Calculated properties

SiSSe (P21/c) (-2% uniaxial strain along [001]) was studied in DFT-LDA, where its average volume per atom equals 23.1 A^3/atom.
CuS (P63/mmc) was studied in GGA-PBEsol, where its calculated band gap Eg equals 0.00 eV.
Cu4InSn2Sb (Pmm2) was studied in PET-OMat-S (machine-learned potential), where its K0 equals 72 GPa.
Within SevenNet-l3i5 (machine-learned potential), YGa2Sb (P4/mmm) is found to have a ΔHf of -0.49 eV/atom.
Ni6ZnPb (P-6m2) was studied in r2SCAN meta-GGA, where its ΔHf equals 0.06 eV/atom.
GaAlAs2 (C2/m) (on the lattice of GaAlP2) was studied in B3LYP, where its calculated minimum direct energy gap equals 1.567 eV.
TiMoGe (Pnma) (at 7.5 GPa) was studied in r2SCAN meta-GGA, where its average volume per atom equals 15.2 A^3/atom.
PbCdF4 (P4/mmm) (at 5 GPa) was studied in r2SCAN meta-GGA, where its calculated minimum direct energy gap equals 4.296 eV.
TaTi3V6W2 (R-3m) (R-3m order with 38% unlike pairs) was studied in SevenNet-l3i5 (machine-learned potential), where its ΔE relative to the R3m configuration equals -1.227 meV atom⁻¹.
Within GGA-PBEsol, YPt2B2C (I4/mmm) (+2% uniaxial strain along [001], other dimensions held) is found to have a near-Fermi-level density of states (DOS, window half-width ≈ 0.2 eV) of 0.372 states/eV per atom, a strain energy of 6.009 meV atom⁻¹ and a stress along the uniaxial loading direction (positive for tension) of 7.478 GPa.
Within HSE12s+SOC, ScAsSb (P4/nmm) is found to have an average volume per atom of 22.7 A^3/atom.
Within HSE06 hybrid DFT, Pb2Zn3S5 (R3m) (at 4.5 GPa) is found to have a (V − V0)/V0 of -7.698 %.